BaCaGe (Pnma), Ca-site Bi, site fraction 1/8; r2SCAN+SOC; substitution energy E_sub: 0.75 eV
V2O5 (Fdd2), neutral O vacancy (site 3 of 3), 28-atom cell; LDA+U; cell spin magnetic moment: 2 Bohr magnetons; maximum atom-resolved spin moment: 1.058 Bohr magnetons
Y2Sc2In3N7 (R3m), neutral Sc-on-Y antisite (site 1 of 2), 42 atoms per supercell, pure elements as reference; vdW-DF-cx (remark: doubtful: it includes the strain energy of another functional's geometry); defect formation energy: -0.25 eV
MoRu2Ni2 (I4mm), (110) surface, slab thickness = 3.7 Å; r2SCAN+rVV10; WF: 4.78 eV
Ru2CoNi3Al6 (P3m1), neutral Co vacancy, 48-atom cell; DFT (LDA); DOS near E_F (about ±0.4 eV): 0.489 states/eV per atom
SrIrGe3 (Fmm2); SCAN; calculated E_gap: 0.00 eV
γ-Ti3O5; DFT-PBEsol; DOS near E_F (about ±0.4 eV): 0.698 states/eV per atom
Mg3In2Ga, (010)-oriented film, approximately 14 Å in thickness, {110}-oriented in the parent tetragonal frame, lead in place of the outermost gallium; DFT-HSE06; WF: 3.78 eV
Pt6Ga8Si (R-3), (10-11) surface, 11.7 Å film; r2SCAN+SOC (remark: doubtful: it includes the strain energy of another functional's geometry); specific surface energy: 1.27 J m-2
TiMoReS6, neutral Mo-on-S antisite (next to 2 Mo and 1 Ti) in a sheet, simulation box of 27 atoms; DFT (LDA) (remark: doubtful); WF: 5.16 eV
SrSnO3 (Imma), Sr-site Re, site fraction 1/8; r2SCAN+rVV10 (remark: doubtful: it includes the strain energy of another functional's geometry); substitution energy E_sub: 9.60 eV
BaN3Cl (P21/m), N-site C (3-fold site), site fraction 1/18; DFT-HSE06; substitution energy E_sub: 2.60 eV
LaIrRhO6 (P312); MACE-MPA-0 (machine-learned potential) (remark: not the ground state); compression modulus: 131 GPa
Hf2Ta3 (C2/m); PET-OMat-S (machine-learned potential); compression modulus: 135 GPa
LiC2HO2 (P-1), (010) surface, slab thickness = 14.1 Å; N12; IP: 6.21 eV
CaY2InN (P4/mmm); AM05; DOS near E_F (about ±0.4 eV): 0.382 states/eV per atom
HfS3 (P21/m), Hf-site Li, site fraction 1/8; r2SCAN+D3(BJ); unit-cell parameter a: 5.124 angstrom; cell parameter along the b axis: 3.584 angstrom; c: 9.090 angstrom; average bond length at the dopant site (8 nearest neighbors): 2.808 angstrom; change in cell volume per atom: 1.377 %
InAl3AsSb3 (Pm), neutral Sb vacancy defect (next to 2 Al and 2 In), 32 atoms per supercell, pure elements as reference; DFT-PBEsol (remark: doubtful); defect formation energy: 1.95 eV
ordered CoSn0.5Ge0.5 (P21/c); PET-OMat-S (machine-learned potential); mean atomic volume: 15.0 A^3/atom
Tl3CO3F (P63/m), Tl-site Hg, site fraction 1/12; DD-r2SCANH; calculated largest eigenvalue gap in the neighborhood of the Fermi level: 2.356 eV; calculated occupied-unoccupied gap: 0.000 eV
Sc3Si5 (P31m), neutral Sc self-interstitial, in the scandium-rich limit, using a cell of 24 atoms; r2SCAN+D3(BJ); defect formation energy: 1.85 eV
MnCu3Al4 (P4/mmm); DFT (LDA); calculated E_gap: 0.00 eV
Ti5ZnSb2 (I4/mcm), (101) surface, 4.6 Å film; DFT-r2SCAN; specific surface energy: 1.51 J m-2
CaS2C2O6F6 (R-3), sheet, 1 layer; SevenNet-0+D3(BJ) (machine-learned potential); formation enthalpy: -1.74 eV/atom